DFT results

Crystal, Symmetry, Case, Theory, Remark, A_iso(¹⁷⁷Hf) [MHz], Dipolar ¹⁷⁷Hf hyperfine coupling constant T (A∥ = a_iso + 2T) [MHz]
monoclinic hafnium(IV) oxide, P2_1/c, "Nb-Si pair (Nb_{Hf}–Si_{Hf}), charge 0, spin 1/2, about C1 symmetry, nucleus: Hf with 7 O at 2.05 to 2.25 Å, 3.42 Å from the atom with the most spin", DD-PBE0 on HSE06 geometries, hardly checked against measurements for such a metal; the isotropic part lacks core polarization, 12.6, -0.28
ordered Hf0.5Zr0.5O2, Pc, "substitutional Cr impurity at the Hf site, polar orthorhombic phase, Hf and Zr in alternate (001) planes, charge 0, spin 1, about C1 symmetry, nucleus: Hf with 7 O at 2.03 to 2.40 Å, 3.48 Å from the atom with the most spin", r²SCAN on HSE06 geometries, hardly checked against measurements for such a metal; the isotropic part lacks core polarization, 1.53, 0.14
cubic Y2O3, Ia-3, "Hf on Y's site next to Zr on Y's site, charge +1, spin 1/2, on the Y site with 6 O at a mean 2.28 Å and the Y site with 6 O at a mean 2.28 Å, about C1 symmetry, nucleus: Hf with 6 O at 2.09 to 2.13 Å, part of the defect, 4.04 Å from the atom with the most spin", PBEsol on HSE06 geometries, hardly checked against measurements for such a metal; the isotropic part lacks core polarization, 27.9, 0.23
theta-Al2O3, C2/m, "Hf on Al's site next to Mg on Al's site, charge +1, spin 1/2, on the Al site with 6 O at a mean 1.93 Å and the Al site with 6 O at a mean 1.93 Å, about C1 symmetry, nucleus: Hf with 6 O at 1.96 to 2.16 Å, part of the defect, 4.69 Å from the atom with the most spin", DD-PBE0 on HSE06 geometries, "HSE06, which gave the structure, may spread the hole too far; the isotropic part lacks core polarization", -0.08, 0.03
alpha-quartz GeO2, P3121, "Hf on Ge's site, charge +1, spin 1/2, about C1 symmetry, nucleus: Hf with 4 O at 1.90 to 2.11 Å, part of the defect, 2.11 Å from the atom with the most spin", PBEsol on HSE06 geometries, the isotropic part lacks core polarization, -21.7, -0.32
α-quartz silicon(IV) oxide, P3_221, "As-Hf pair (As_{Si}–Hf_{Si}), charge 0, spin 1/2, about C1 symmetry, nucleus: Hf with 5 O at 1.91 to 2.84 Å, part of the defect, 3.24 Å from the atom with the most spin", PBEsol on HSE06 geometries, this charge is never the stable one; the isotropic part lacks core polarization, 2.67, 0.27
monoclinic ZrO2, P21/c, "C on O's site next to Hf on Zr's site, charge -1, spin 1/2, on the O site with 4 Zr at a mean 2.21 Å, about C1 symmetry, nucleus: Hf with 6 O at 2.08 to 2.25 Å and 1 C at 2.23 Å, part of the defect, 2.23 Å from the atom with the most spin", HSE06, this charge is never the stable one; the isotropic part lacks core polarization, -19.2, -0.64
hafnium(IV) silicate, I4_1/amd, "B-F pair (B_{Si}–F_{O}), charge +1, spin 1/2, about Cs symmetry, nucleus: Hf with 8 O at 2.04 to 2.38 Å, 2.38 Å from the atom with the most spin", PBEsol on HSE06 geometries, the isotropic part lacks core polarization, -6.45, -0.32